First-principles data

compound, method, DOS within ~0.4 eV of EF [states/eV per atom]
S-phase MgCuAl2, GGA-PBE, 0.268